Computed values

## NiCu2Al2 (0 1 0) surface (No. 8), 5.3 Å thick
HSE06 results
work function: 4.38 eV

## Ti5Co7 (P-3m1), (10-10) surface, 4.1 Å film
PBEsol results
work function: 4.10 eV